Relaxed structures from a DFT study of Zn on Al's site at the Al core of the 30° Shockley partial in AlSb (F-43m)

They can include metastable forms and reference structures, such as a clean host or a free molecule. Learned potentials proposed many of the starting structures, and made any amorphous part.

The defect in the dipole's cell (Al287Sb288Zn, charge +1), relaxed in r2SCAN:
576
Lattice="23.3494 -21.4254 1.0394 22.1577 21.4254 -0.9375 0 0 17.4789" pbc="T T T"
Sb 13.61 10.247 -0.396
Al 16.152 11.128 -0.263
Al 31.293 11.138 -0.324
Sb 18.728 6.685 -0.207
Sb 26.31 6.671 -0.168
Al 21.257 7.566 -0.17
Al 28.822 7.562 -0.229
Sb 21.227 10.24 -0.191
Sb 28.788 10.232 -0.238
Al 23.751 11.126 -0.184
Sb 16.179 13.811 -0.241
Sb 23.752 13.801 -0.151
Al 18.718 14.698 -0.162
Al 26.27 14.691 -0.182
Sb 23.871 3.107 -0.078
Al 18.8 4.014 -0.132
Al 26.383 3.999 -0.103
Sb 18.784 17.377 -0.075
Sb 26.296 17.366 -0.103
Al 21.325 18.284 -0.046
Sb 14.117 -0.487 0.138
Sb 21.498 -0.449 0.072
Al 24.011 0.437 0.063
Al 16.573 0.458 0.053
Al 21.649 -3.12 0.191
Al 14.141 -3.168 0.299
Al 29.278 -3.119 0.272
Sb 31.911 -7.566 0.429
Sb 34.469 -3.915 0.429
Al 11.683 -6.865 0.497
Al 34.442 -6.622 0.531
Sb 11.71 -4.236 0.506
Sb 9.135 -7.632 0.643
Al 6.641 -3.149 0.768
Al 37.047 -3.112 0.858
Sb 6.694 -0.456 0.927
Al 4.245 0.487 1.037
Sb 37.314 -0.459 1.192
Sb 44.888 -0.46 1.16
Al 42.389 0.451 1.219
Sb 4.607 3.143 1.313
Al 7.176 4.01 1.391
Sb 7.236 6.689 1.495
Al 37.606 4.123 1.566
Sb 37.637 6.775 1.634
Zn 35.105 0.722 1.725
Al 9.788 7.543 1.704
Sb 12.44 3.073 1.827
Sb 35.117 3.285 1.795
Al 32.591 7.616 1.815
Sb 32.57 10.276 1.839
Al 12.341 11.163 1.766
Sb 14.91 6.682 1.872
Sb 30.094 6.689 1.95
Sb 17.427 10.246 1.935
Sb 10.434 -0.668 1.994
Al 14.968 4.005 1.957
Al 30.146 4.018 2.002
Sb 22.524 6.674 2.023
Al 17.446 7.568 1.963
Al 25.043 7.56 2.014
Sb 25.01 10.232 1.997
Al 19.961 11.13 1.992
Al 27.527 11.118 1.954
Sb 19.975 13.807 2.024
Sb 27.518 13.788 1.985
Al 22.504 14.698 2.044
Sb 20.076 3.116 2.076
Sb 27.652 3.107 2.087
Al 22.597 4.002 2.092
Sb 22.557 17.375 2.131
Al 25.082 18.282 2.11
Sb 25.321 -0.456 2.244
Al 27.835 0.436 2.215
Al 22.925 -17.387 2.347
Sb 17.733 -0.448 2.297
Sb 32.875 -0.438 2.257
Al 12.82 0.448 2.255
Al 20.24 0.448 2.253
Sb 20.403 -18.294 2.376
Sb 22.993 -14.712 2.434
Al 25.521 -13.822 2.448
Sb 22.934 -4.01 2.383
Al 17.878 -3.12 2.407
Al 25.456 -3.127 2.393
Al 17.99 -13.784 2.49
Sb 17.984 -11.118 2.526
Sb 25.547 -11.144 2.482
Al 28.079 -10.261 2.533
Al 20.501 -10.237 2.48
Sb 20.475 -7.566 2.466
Sb 28.074 -7.582 2.507
Al 15.42 -6.703 2.548
Al 22.995 -6.682 2.452
Sb 15.377 -4.029 2.499
Sb 30.575 -4.014 2.494
Al 30.607 -6.694 2.589
Al 10.397 -3.282 2.617
Al 33.103 -3.087 2.553
Sb 33.163 -11.185 2.695
Al 12.935 -10.283 2.67
Sb 12.92 -7.622 2.708
Sb 35.709 -7.563 2.748
Al 7.871 -6.754 2.839
Sb 7.884 -4.091 2.901
Al 38.259 -6.712 2.974
Al 8.159 0.458 2.997
Sb 38.313 -4.028 3.053
Al 40.871 -3.142 3.153
Sb 3.077 -0.461 3.23
Al 0.586 0.46 3.288
Sb 41.085 -0.462 3.377
Al 38.6 0.482 3.373
Sb 8.501 3.082 3.56
Sb 38.803 3.149 3.716
Al 36.374 7.615 3.845
Al 11.078 3.909 3.945
Sb 11.074 6.613 3.919
Al 33.836 4.135 3.963
Sb 33.846 6.783 4.001
Al 13.608 7.549 4.033
Sb 13.61 10.245 3.976
Al 31.305 11.144 4.036
Al 28.825 7.574 4.137
Sb 28.794 10.244 4.129
Al 16.149 11.133 4.109
Sb 16.17 13.819 4.133
Sb 16.256 3.113 4.183
Sb 31.391 3.138 4.202
Al 18.791 4.002 4.241
Sb 18.723 6.677 4.164
Sb 26.315 6.675 4.197
Al 21.253 7.562 4.2
Sb 21.228 10.238 4.178
Al 23.754 11.127 4.185
Sb 23.764 13.804 4.217
Al 18.71 14.7 4.208
Al 26.286 14.698 4.186
Sb 23.873 3.109 4.286
Al 26.381 4.003 4.261
Sb 18.767 17.379 4.297
Sb 26.34 17.377 4.263
Al 21.305 18.282 4.325
Sb 21.538 -0.453 4.426
Sb 29.066 -0.462 4.447
Al 24.041 0.44 4.41
Al 16.409 0.45 4.449
Al 31.551 0.472 4.368
Sb 24.165 -18.289 4.527
Al 26.702 -17.385 4.546
Al 19.164 -17.383 4.578
Sb 26.779 -14.71 4.637
Al 21.737 -13.814 4.627
Sb 24.261 -7.576 4.646
Sb 19.151 -4.017 4.588
Sb 26.737 -4.019 4.601
Al 21.661 -3.123 4.558
Al 29.266 -3.133 4.645
Sb 13.88 -0.468 4.564
Sb 19.216 -14.707 4.662
Al 29.319 -13.829 4.709
Sb 21.752 -11.138 4.663
Sb 29.355 -11.146 4.732
Al 16.72 -10.251 4.724
Al 24.277 -10.252 4.663
Sb 16.697 -7.583 4.717
Al 19.209 -6.688 4.653
Al 26.79 -6.696 4.678
Al 14.099 -3.138 4.673
Sb 14.212 -11.157 4.822
Sb 31.906 -7.57 4.801
Sb 34.456 -3.939 4.804
Al 31.895 -10.265 4.855
Al 11.624 -6.692 4.874
Al 34.442 -6.646 4.906
Sb 11.59 -3.996 4.889
Sb 9.128 -7.615 5.009
Al 6.707 -3.156 5.133
Al 37.025 -3.141 5.235
Sb 6.973 -0.473 5.237
Al 4.444 0.455 5.368
Sb 44.8 -0.46 5.539
Sb 37.332 -0.459 5.571
Al 42.302 0.459 5.601
Sb 4.639 3.127 5.673
Al 7.196 4.001 5.741
Al 37.634 4.102 5.945
Sb 7.247 6.683 5.852
Sb 37.625 6.758 6.018
Al 35.07 0.724 6.105
Al 9.794 7.543 6.068
Al 12.342 11.162 6.137
Sb 12.401 3.047 6.22
Sb 35.097 3.326 6.172
Sb 14.899 6.663 6.246
Al 32.577 7.628 6.201
Sb 32.566 10.285 6.209
Al 14.947 3.979 6.336
Sb 30.082 6.697 6.321
Al 17.438 7.557 6.333
Sb 17.425 10.237 6.301
Al 27.526 11.113 6.325
Sb 20.083 3.115 6.442
Al 30.123 4.029 6.38
Sb 22.527 6.673 6.391
Al 25.046 7.557 6.382
Sb 25.01 10.229 6.366
Al 19.959 11.125 6.359
Sb 19.978 13.803 6.387
Sb 27.514 13.782 6.36
Al 22.507 14.698 6.407
Sb 27.633 3.109 6.457
Al 22.602 4.001 6.46
Sb 22.565 17.375 6.486
Al 25.089 18.287 6.462
Sb 17.762 -0.454 6.598
Sb 25.275 -0.463 6.623
Sb 32.806 -0.463 6.62
Al 20.262 0.447 6.585
Al 27.772 0.439 6.602
Al 22.911 -17.386 6.72
Sb 20.383 -18.292 6.753
Sb 22.985 -14.711 6.806
Al 25.513 -13.816 6.82
Sb 20.467 -7.572 6.842
Al 22.988 -6.689 6.826
Sb 15.38 -4.036 6.839
Sb 22.925 -4.016 6.758
Al 17.88 -3.125 6.761
Al 25.445 -3.132 6.766
Al 12.669 0.429 6.807
Al 17.983 -13.795 6.865
Sb 17.977 -11.127 6.903
Sb 25.544 -11.14 6.852
Al 28.078 -10.259 6.906
Al 20.495 -10.244 6.854
Sb 28.073 -7.58 6.879
Al 15.425 -6.708 6.902
Sb 30.571 -4.01 6.871
Al 33.115 -3.131 6.947
Al 12.934 -10.287 7.005
Sb 12.923 -7.627 7.001
Al 30.609 -6.695 6.963
Sb 33.165 -11.186 7.063
Sb 35.709 -7.565 7.126
Al 7.866 -6.765 7.218
Al 10.374 -3.278 7.192
Al 38.252 -6.696 7.349
Sb 7.863 -4.106 7.308
Sb 38.295 -4.006 7.445
Al 40.86 -3.136 7.528
Sb 3.115 -0.453 7.517
Al 0.615 0.461 7.594
Al 8.005 0.486 7.551
Sb 10.372 -0.662 7.808
Sb 41.015 -0.453 7.77
Al 38.511 0.49 7.889
Sb 8.464 3.114 7.951
Sb 38.783 3.154 8.124
Al 36.361 7.631 8.227
Al 11.057 3.925 8.326
Sb 11.065 6.624 8.293
Sb 13.611 10.245 8.346
Al 33.823 4.113 8.412
Sb 33.841 6.769 8.369
Al 13.605 7.551 8.404
Al 31.292 11.139 8.407
Sb 16.278 3.114 8.55
Sb 18.731 6.683 8.531
Al 28.817 7.564 8.518
Sb 21.228 10.239 8.547
Sb 28.787 10.233 8.502
Al 16.152 11.131 8.473
Sb 16.179 13.816 8.493
Sb 31.367 3.144 8.568
Al 18.802 4.011 8.607
Al 26.377 4 8.643
Sb 26.307 6.671 8.571
Al 21.259 7.564 8.569
Al 23.753 11.124 8.555
Sb 23.753 13.799 8.586
Al 18.72 14.699 8.571
Al 26.271 14.69 8.556
Sb 26.297 17.365 8.634
Sb 23.868 3.106 8.661
Sb 18.785 17.378 8.654
Al 21.326 18.285 8.685
Sb 21.494 -0.451 8.808
Sb 29.037 -0.465 8.796
Al 24.005 0.436 8.795
Al 16.576 0.458 8.793
Al 31.51 0.485 8.763
Sb 24.174 -18.29 8.884
Al 26.712 -17.389 8.9
Al 21.647 -3.122 8.93
Sb 14.12 -0.487 8.878
Al 19.15 -17.386 8.958
Sb 19.21 -14.71 9.038
Sb 26.783 -14.713 8.997
Al 21.732 -13.818 9
Sb 21.751 -11.143 9.034
Al 24.276 -10.255 9.036
Sb 24.26 -7.58 9.017
Al 19.196 -6.685 9.025
Al 26.787 -6.698 9.049
Sb 19.133 -4.011 8.96
Sb 26.731 -4.023 8.971
Al 14.142 -3.168 9.039
Al 29.256 -3.132 9.023
Al 29.325 -13.839 9.072
Sb 29.356 -11.154 9.1
Al 16.708 -10.247 9.096
Sb 16.68 -7.576 9.09
Sb 14.19 -11.128 9.193
Al 31.896 -10.268 9.225
Sb 31.906 -7.572 9.175
Al 11.684 -6.866 9.236
Sb 11.711 -4.236 9.245
Sb 34.464 -3.934 9.198
Al 34.44 -6.64 9.281
Sb 9.135 -7.631 9.378
Al 6.642 -3.149 9.505
Al 37.024 -3.066 9.634
Sb 6.697 -0.457 9.662
Al 4.249 0.487 9.768
Sb 44.877 -0.457 9.877
Al 42.374 0.454 9.932
Sb 37.161 -0.394 10.044
Sb 4.61 3.142 10.051
Al 7.178 4.01 10.13
Sb 7.237 6.689 10.234
Al 37.573 4.095 10.346
Sb 37.619 6.752 10.388
Al 9.789 7.543 10.444
Al 12.343 11.162 10.508
Sb 12.441 3.073 10.567
Sb 35.068 3.268 10.565
Sb 14.911 6.681 10.612
Al 32.573 7.64 10.565
Sb 32.563 10.295 10.576
Sb 10.435 -0.668 10.733
Al 14.969 4.004 10.696
Sb 30.086 6.689 10.695
Al 17.448 7.567 10.7
Sb 17.429 10.245 10.669
Sb 25.01 10.232 10.738
Al 19.962 11.13 10.729
Al 27.527 11.118 10.696
Sb 27.518 13.789 10.725
Sb 20.077 3.115 10.817
Sb 27.644 3.109 10.834
Al 22.598 4.001 10.835
Al 30.143 4.016 10.784
Sb 22.525 6.673 10.764
Al 25.044 7.559 10.757
Sb 19.977 13.807 10.758
Al 22.505 14.699 10.78
Al 25.082 18.282 10.845
Sb 32.73 -0.458 10.934
Sb 22.558 17.375 10.863
Sb 25.287 -0.461 10.989
Sb 17.736 -0.448 11.038
Al 12.821 0.447 10.994
Al 20.244 0.448 10.995
Al 27.787 0.439 10.977
Sb 20.398 -18.295 11.115
Al 22.921 -17.388 11.083
Sb 22.925 -4.015 11.124
Al 17.879 -3.12 11.147
Al 25.445 -3.131 11.137
Sb 22.99 -14.714 11.173
Al 17.974 -13.797 11.237
Al 25.519 -13.824 11.187
Sb 25.544 -11.147 11.222
Al 20.494 -10.245 11.221
Sb 20.468 -7.573 11.206
Sb 28.067 -7.587 11.248
Al 22.988 -6.688 11.193
Sb 15.378 -4.028 11.238
Sb 30.556 -4.02 11.243
Sb 17.976 -11.129 11.268
Al 28.076 -10.265 11.274
Al 15.421 -6.702 11.288
Al 30.6 -6.699 11.334
Al 33.079 -3.091 11.305
Sb 33.165 -11.185 11.436
Al 12.934 -10.28 11.413
Sb 12.92 -7.619 11.447
Al 10.397 -3.282 11.356
Al 35.047 0.727 11.37
Sb 35.716 -7.565 11.493
Al 7.87 -6.754 11.576
Sb 7.883 -4.09 11.64
Al 38.264 -6.705 11.708
Al 8.157 0.457 11.736
Sb 38.326 -4.023 11.788
Al 40.887 -3.142 11.888
Sb 3.08 -0.461 11.958
Al 0.591 0.461 12.007
Sb 41.143 -0.47 12.101
Al 38.65 0.415 12.176
Sb 8.5 3.081 12.3
Sb 38.804 3.11 12.468
Al 36.365 7.621 12.596
Al 11.078 3.908 12.684
Sb 11.074 6.612 12.659
Sb 33.828 6.826 12.742
Sb 13.611 10.243 12.716
Al 33.865 4.189 12.766
Al 13.609 7.548 12.773
Al 16.152 11.129 12.843
Al 31.301 11.153 12.779
Sb 16.257 3.114 12.923
Sb 31.427 3.112 12.944
Sb 18.723 6.678 12.903
Sb 26.315 6.675 12.941
Al 21.253 7.563 12.94
Al 28.826 7.573 12.886
Sb 21.228 10.239 12.918
Sb 28.794 10.244 12.872
Al 23.753 11.129 12.925
Sb 16.177 13.811 12.863
Al 18.715 14.696 12.946
Al 26.284 14.7 12.926
Sb 23.875 3.11 13.032
Al 18.791 4.003 12.982
Al 26.384 4.002 13.013
Sb 23.762 13.806 12.956
Sb 18.777 17.373 13.033
Sb 26.336 17.379 13.003
Al 31.524 0.42 13.147
Al 21.312 18.281 13.061
Sb 21.538 -0.452 13.174
Sb 29.027 -0.461 13.191
Al 24.04 0.441 13.168
Al 16.411 0.451 13.189
Sb 24.166 -18.288 13.26
Al 19.149 -17.39 13.317
Al 26.703 -17.384 13.282
Sb 19.151 -4.016 13.328
Sb 26.729 -4.024 13.343
Al 21.661 -3.123 13.301
Sb 13.881 -0.467 13.303
Sb 19.215 -14.712 13.402
Sb 26.781 -14.709 13.375
Al 21.734 -13.817 13.366
Al 29.32 -13.826 13.448
Sb 21.75 -11.141 13.402
Al 24.275 -10.254 13.403
Sb 24.257 -7.579 13.386
Al 19.209 -6.687 13.393
Al 26.786 -6.698 13.419
Al 14.099 -3.136 13.412
Al 29.253 -3.126 13.394
Sb 29.358 -11.143 13.471
Al 16.721 -10.247 13.465
Sb 16.698 -7.58 13.457
Sb 31.915 -7.562 13.54
Sb 34.483 -3.911 13.539
Sb 14.214 -11.151 13.563
Al 31.899 -10.258 13.594
Al 11.623 -6.689 13.614
Al 34.448 -6.619 13.64
Sb 11.59 -3.993 13.628
Sb 9.126 -7.608 13.749
Al 6.705 -3.156 13.872
Al 37.071 -3.104 13.975
Sb 6.968 -0.473 13.976
Al 35.124 0.725 13.997
Al 4.437 0.455 14.106
Sb 44.842 -0.463 14.269
Al 42.357 0.458 14.324
Sb 37.451 -0.473 14.388
Sb 4.636 3.127 14.411
Al 7.194 4.001 14.48
Sb 7.247 6.683 14.591
Al 37.612 4.094 14.677
Sb 37.633 6.753 14.754
Al 9.794 7.544 14.806
Sb 35.124 3.246 14.887
Al 32.572 7.647 14.946
Al 12.342 11.168 14.874
Sb 12.399 3.047 14.959
Sb 14.898 6.663 14.986
Sb 17.424 10.238 15.041
Sb 32.563 10.301 14.953
Al 14.946 3.979 15.075
Al 30.154 4.009 15.113
Sb 22.527 6.674 15.132
Sb 30.089 6.685 15.062
Al 17.437 7.558 15.072
Al 25.046 7.559 15.124
Sb 25.009 10.231 15.107
Al 19.959 11.126 15.099
Al 27.526 11.115 15.066
Sb 19.977 13.804 15.129
Sb 27.512 13.784 15.1
Al 22.505 14.699 15.148
Sb 20.082 3.117 15.184
Sb 27.652 3.109 15.202
Al 22.601 4.002 15.203
Sb 22.562 17.376 15.229
Al 25.087 18.288 15.204
Sb 17.762 -0.453 15.34
Sb 32.985 -0.381 15.284
Al 20.262 0.449 15.331
Sb 25.29 -0.458 15.379
Al 27.794 0.438 15.368
Sb 20.393 -18.29 15.484
Al 22.915 -17.383 15.455
Sb 22.991 -14.708 15.542
Sb 22.928 -4.013 15.5
Al 17.881 -3.123 15.501
Al 25.448 -3.129 15.51
Al 12.666 0.429 15.546
Al 17.984 -13.792 15.602
Al 25.517 -13.812 15.558
Sb 17.981 -11.124 15.642
Sb 25.548 -11.136 15.591
Al 28.082 -10.252 15.645
Al 20.498 -10.241 15.593
Sb 20.47 -7.569 15.582
Sb 28.083 -7.571 15.616
Al 15.426 -6.705 15.642
Al 22.99 -6.686 15.566
Sb 15.38 -4.033 15.579
Sb 30.595 -3.99 15.601
Al 33.125 -3.042 15.65
Al 12.933 -10.28 15.744
Sb 12.923 -7.622 15.741
Al 30.617 -6.675 15.698
Sb 33.166 -11.185 15.801
Sb 35.711 -7.559 15.859
Al 10.372 -3.278 15.932
Al 7.865 -6.765 15.961
Sb 7.862 -4.105 16.049
Al 38.263 -6.715 16.082
Sb 38.323 -4.039 16.166
Al 40.878 -3.141 16.266
Sb 3.116 -0.452 16.263
Al 0.617 0.461 16.344
Al 7.999 0.485 16.291
Sb 10.368 -0.661 16.547
Sb 41.131 -0.467 16.503
Al 38.656 0.476 16.585
Sb 8.461 3.113 16.69
Sb 38.81 3.151 16.841
Sb 11.064 6.623 17.032
Al 36.366 7.639 16.951
Al 11.055 3.924 17.066
Al 33.875 4.1 17.096
Sb 33.854 6.761 17.09
Al 13.603 7.553 17.142
Sb 16.276 3.114 17.289
Sb 31.415 3.131 17.304
Sb 29.141 -0.448 17.533
Al 31.661 0.467 17.472
Sb 24.173 -18.288 17.624
Al 26.711 -17.388 17.64
Al 19.162 -17.38 17.691
Sb 26.784 -14.712 17.736
Al 21.741 -13.812 17.737
Sb 19.136 -4.008 17.7
Sb 26.748 -4.012 17.708
Sb 19.223 -14.705 17.772
Al 29.326 -13.837 17.811
Sb 29.359 -11.151 17.838
Sb 21.758 -11.136 17.772
Al 16.712 -10.242 17.833
Al 24.282 -10.248 17.774
Sb 16.683 -7.572 17.829
Sb 24.268 -7.573 17.755
Al 19.198 -6.681 17.764
Al 26.797 -6.688 17.785
Sb 14.193 -11.121 17.929
Al 31.898 -10.262 17.961
